(100) tetragonal CaMgIn surface (P4/nmm, tetragonal), 17.8 Å thick layer | BEEF-vdW | surface energy: 0.7 J/m2
(110) cubic Ba2TbSbO6 surface (Fm-3m, cubic), 6.0 Å thick layer | MACE-MPA-0 (machine-learned potential) | surface energy: 1.3 J/m2
(10-10) trigonal Hf4In2BN surface (P-3m1, trigonal), 11.5 Å thick layer | hybrid DFT (HSE06) (remark: doubtful: it includes the strain energy of another functional's geometry) | surface energy: 2.4 J/m2
La2Cu2O5 (Pbam), (010) surface, 10.4 Å film | DFT (r2SCAN) | surface energy: 0.7 J/m2